DFT results

Q: What does DFT-r2SCAN give for Ba$_{24}$Nb$_{15}$O$_{60}$(SeO$_{4}$) (#160)?
A: The average volume per atom is 17.4 Å³/atom.

Task: estimate the DFT-r2SCAN result for Ca$_{3}$Zn$_{3}$Ga$_{8}$ (#71).
Answer: average volume per atom 18.8 Å³/atom